Simulation summary

## CuNpPO (P4/nmm, tetragonal), (100) surface plane, t$_{film}$ = 3.7 Å
r2SCAN+SOC results
theoretical band gap E$_g$: 0.00 eV

## AuSr$_2$N (R$\bar{3}$m, rhombohedral)
r2SCAN results
theoretical band gap E$_g$: 0.78 eV

## GaInO$_2$ (R$\bar{3}$m, rhombohedral), (11$\bar{2}$0) surface plane, t$_{film}$ = 7.5 Å
r2SCAN results
theoretical band gap E$_g$: 0.00 eV

## Ga$_4$CuRh$_3$ (I4/mmm, tetragonal), (100) surface plane, t$_{film}$ = 10.1 Å
PBEsol results
theoretical band gap E$_g$: 0.00 eV

## CaPd2Sn, (001) film, about 11 Å thick (on the ordered crystal's own axes)
WC results
theoretical band gap E$_g$: 0.00 eV

## In$_3$Se$_2$S$_2$ (C2/m, monoclinic), (110) surface plane, t$_{film}$ = 11.1 Å
r2SCAN+rVV10 results
theoretical band gap E$_g$: 0.00 eV

## Ba4AsP (P4/mmm)
r2SCAN+D3(BJ) results
theoretical band gap E$_g$: 0.00 eV

## GaZn$_2$La$_3$ (Cmmm, orthorhombic), (100) surface plane, t$_{film}$ = 5.2 Å
HSE06 results
theoretical band gap E$_g$: 0.00 eV

## Zn2AlNO2 (Cmc21)
N12-SX results
theoretical band gap E$_g$: 3.53 eV

## Y3C2, (11-20) film, about 7 Å thick, with Lu for the outermost Y
HISS+SOC results
theoretical band gap E$_g$: 0.00 eV

## AlPdRhZr (I$\bar{4}$m2, tetragonal)
r2SCAN+rVV10 results
theoretical band gap E$_g$: 0.00 eV

## Y3PTe2 (P-3m1), (10-10) surface, 10.7 Å film
AM05 results
theoretical band gap E$_g$: 0.00 eV